Calculated properties

crystal  space group  system  theory  valence band maximum below the vacuum level [eV]
Rb3TaO8  I-42m, tetragonal  (001) surface, top layer a half-occupied layer of Rb, then 2 O, from the bulk band edges  HSE06  5.59